Simulation summary

Calculations on ordered Ba0.5Sr0.5BiO3 (space group No. 8) with DFT-r2SCAN (remark: doubtful: the cell and its end members may not have kept one structure) yield an energy of mixing from BaBiO3 and SrBiO3 in the C2/m structure of 4.981 meV/atom.